Computed values

Within rev-vdW-DF2, F₂ on clean Cu(100) (coverage 0.99 per nm², reacted: split into 2 × F (on Cu), 1 F-F bond opened) is found to have a shortest adsorbate–surface F–Cu distance of 1.96 Å.